DFT results

YIn2AlN4 (P4/mmm)
functional: DFT-LDA
remark: doubtful: it includes the strain energy of another functional's geometry
energy of formation: -0.66 eV/atom